With DFT (r2SCAN), we obtain for boron in an interstitial position (B_i) in molybdenum carbide Mo2C (Pbcn) (most stable site, B next to 6 Mo and 2 C) (remark: rough, from a coarse k-mesh) a relaxation volume of 6.5 Å³.
Calculations on the beryllium–phosphorus complex (BeSi–PC) in 4H-SiC (in its lowest form at each charge) with HSEsol (remark: not checked against measurements) yield a relaxation volume (charge -1, Fermi level at the valence band top) of 8.9 Å³, a relaxation volume (charge -1, Fermi level at the conduction band bottom) of 8.6 Å³, a slope of the formation energy with tensile biaxial strain in the (001) plane (charge -1, Fermi level at the valence band top) of -201 meV/%, a slope of the formation energy with tensile strain under uniaxial stress along [100] (charge -1, Fermi level at the valence band top, minimum over orientations) of -84 meV/% and a slope of the formation energy with tensile strain under uniaxial stress along [100] (charge -1, Fermi level at the valence band top, maximum over orientations) of -76 meV/%.